Computed values

Calculations on the neutral C self-interstitial in Hf5VC2N4 [P3m1, #156] (48-atom supercell) with r2SCAN yield a density of electronic states g(E) within roughly 0.4 eV on either side of the Fermi level of 0.309 states/eV per atom.